| Crystal | Space group | System | Method | Remark | Result |
|---|---|---|---|---|---|
| LiMg2In | No. 225 | wavelength: 250, thickness: 10 | PBE, for the best-conducting or the mean polarisation | - | energy of the lowest plasmon for the best-conducting or the mean polarisation 10.71 eV |
| Mg4HfAl3B4 | No. 187 | - | r2SCAN, for the best-conducting or the mean polarisation | - | energy of the lowest plasmon for the best-conducting or the mean polarisation 7.29 eV |
| L12 YAl3 | - | - | r2SCAN, for the best-conducting or the mean polarisation | - | energy of the lowest plasmon for the best-conducting or the mean polarisation 14.94 eV |
| Mo5Si6 | No. 139 | - | r2SCAN, for the best-conducting or the mean polarisation | above a zero of ε1 at 2.48 eV that is too damped to count | energy of the lowest plasmon for the best-conducting or the mean polarisation 22.81 eV |
| Hg3I | Fdd2 | - | r2SCAN+rVV10, for the best-conducting or the mean polarisation | above a zero of ε1 at 2.93 eV that is too damped to count | energy of the lowest plasmon for the best-conducting or the mean polarisation 10.63 eV |
| SrMg2Hg | No. 63 | - | r2SCAN, for the best-conducting or the mean polarisation | - | energy of the lowest plasmon for the best-conducting or the mean polarisation 9.18 eV |
| Ca3MgPd2Cd4 | No. 127 | wavelength: 633, thickness: 10 | PBEsol, for the best-conducting or the mean polarisation | - | energy of the lowest plasmon for the best-conducting or the mean polarisation 8.18 eV |
| Hf3SnC | Pm-3m | wavelength: 633, thickness: 10 | PBEsol, for the best-conducting or the mean polarisation | above a zero of ε1 at 1.35 eV that is too damped to count | energy of the lowest plasmon for the best-conducting or the mean polarisation 17.95 eV |
| HfTe3 | No. 59 | - | r2SCAN, for the best-conducting or the mean polarisation | - | energy of the lowest plasmon for the best-conducting or the mean polarisation 17.71 eV |
| ZnHf2N3 | R3m | wavelength: 633, thickness: 10 | PBEsol, for the best-conducting or the mean polarisation | - | energy of the lowest plasmon for the best-conducting or the mean polarisation 1.51 eV; photon energy at which transitions between bands give an ε2 of 1 for the best-conducting or the mean polarisation 1.85 eV |
| SrSnSb2 | No. 123 | - | r2SCAN+rVV10, for the best-conducting or the mean polarisation | - | energy of the lowest plasmon for the best-conducting or the mean polarisation 13.94 eV |
| CaCu2Al2 | I4/mmm | wavelength: 555, thickness: 10 | PBEsol, for the best-conducting or the mean polarisation | - | energy of the lowest plasmon for the best-conducting or the mean polarisation 12.81 eV |
| RbCo2As2 | No. 139 | - | r2SCAN, for the best-conducting or the mean polarisation | above a zero of ε1 at 0.91 eV that is too damped to count | energy of the lowest plasmon for the best-conducting or the mean polarisation 11.07 eV |
| Cu2SeS | P-6m2 | - | r2SCAN, for the best-conducting or the mean polarisation | - | energy of the lowest plasmon for the best-conducting or the mean polarisation 1.65 eV |
| CaGaAl | No. 187 | - | r2SCAN, for the best-conducting or the mean polarisation | - | energy of the lowest plasmon for the best-conducting or the mean polarisation 13.22 eV |
| Zr2CCl2 | No. 164 | - | r2SCAN+rVV10, for the best-conducting or the mean polarisation | - | energy of the lowest plasmon for the best-conducting or the mean polarisation 9.99 eV |
| Sc3RuC4 | No. 71 | - | r2SCAN, for the best-conducting or the mean polarisation | - | energy of the lowest plasmon for the best-conducting or the mean polarisation 13.99 eV |
| AlB2-type ThAl2 | - | - | r2SCAN, for the best-conducting or the mean polarisation | - | energy of the lowest plasmon for the best-conducting or the mean polarisation 13.90 eV |
| LiIrB | No. 70 | - | r2SCAN, for the best-conducting or the mean polarisation | above a zero of ε1 at 0.70 eV that is too damped to count | energy of the lowest plasmon for the best-conducting or the mean polarisation 23.35 eV |
| BaHg2Tl6 | No. 162 | wavelength: 633, thickness: 10 | r2SCAN, for the best-conducting or the mean polarisation | - | energy of the lowest plasmon for the best-conducting or the mean polarisation 10.13 eV |
| CaCd3 | Pm-3m | - | r2SCAN, for the best-conducting or the mean polarisation | - | energy of the lowest plasmon for the best-conducting or the mean polarisation 8.38 eV |
| Lu2InC | P63/mmc | wavelength: 633, thickness: 10 | PBEsol, for the best-conducting or the mean polarisation | - | energy of the lowest plasmon for the best-conducting or the mean polarisation 13.37 eV |
| SrPbBi | P63/mmc | - | r2SCAN, for the best-conducting or the mean polarisation | - | energy of the lowest plasmon for the best-conducting or the mean polarisation 3.68 eV |
| Hf3Rh4 | No. 148 | - | r2SCAN, for the best-conducting or the mean polarisation | above a zero of ε1 at 1.22 eV that is too damped to count | energy of the lowest plasmon for the best-conducting or the mean polarisation 11.75 eV |
| HgTaS2 | No. 26 | - | r2SCAN+rVV10, for the best-conducting or the mean polarisation | - | energy of the lowest plasmon for the best-conducting or the mean polarisation 2.07 eV |
| AgAlCl5 | I-4 | - | r2SCAN+rVV10, for the best-conducting or the mean polarisation | - | energy of the lowest plasmon for the best-conducting or the mean polarisation 2.23 eV |
| ZrNbC | No. 62 | wavelength: 450, thickness: 10 | PBEsol, for the best-conducting or the mean polarisation | - | energy of the lowest plasmon for the best-conducting or the mean polarisation 19.13 eV |
| Li5MgAlSn | No. 160 | - | r2SCAN, for the best-conducting or the mean polarisation | - | energy of the lowest plasmon for the best-conducting or the mean polarisation 1.82 eV |
| ZrTc2 | P63/mmc | - | r2SCAN, for the best-conducting or the mean polarisation | - | energy of the lowest plasmon for the best-conducting or the mean polarisation 10.49 eV |
| ZrNbSb | No. 139 | - | r2SCAN, for the best-conducting or the mean polarisation | - | energy of the lowest plasmon for the best-conducting or the mean polarisation 18.47 eV |
| Mg2Ag2Al | I4mm | - | r2SCAN, for the best-conducting or the mean polarisation | - | energy of the lowest plasmon for the best-conducting or the mean polarisation 10.40 eV |
| NaTl2Bi | No. 225 | wavelength: 300, thickness: 10 | PBEsol, for the best-conducting or the mean polarisation | above a zero of ε1 at 0.23 eV that is too damped to count | energy of the lowest plasmon for the best-conducting or the mean polarisation 10.51 eV |